## orthorhombic BeNiAl3BO8 (Pmc2_1, orthorhombic)
r²SCAN+U results
shear modulus G: 142 GPa
Young's modulus: 351 GPa